DFT results

Compound, Symmetry, Case, Method, Cell volume per atom [Å3/atom]
Mn2GeBr6, P-31m, -, DFT (LDA), 25.5
Ti3MoRu3Co, P4mm, +1% equibiaxial strain in (100), DFT (PBEsol), 14.0
VWMoMn, P42/mmc, -, DFT (PBEsol), 13.6
LiGe2, R-3m, -, r²SCAN-L, 19.3
Ba4AgYO6, Cmcm, at 20 GPa, PET-MAD-S 1.6 (machine-learned potential), 15.6
Mg2TaO3, P-3m1, -, DFT (PBEsol), 9.7
ZrRuCoGe, F-43m, -, DFT (r2SCAN), 14.7
TiPt2S3Se3, P3m1, -, vdW-DF-C09, 19.7
Ti6SiGe5, C2, -, DFT (PBEsol), 15.4
PtIr2Ge4, R-3m, -, MACE-MPA-0 (machine-learned potential), 17.3
chalcopyrite AuInTe2, -, -, r²SCAN+D3(BJ)-ATM, 32.9
Cu2ZnSnSeTe3, Ama2, -, PET-OMat-S (machine-learned potential), 28.0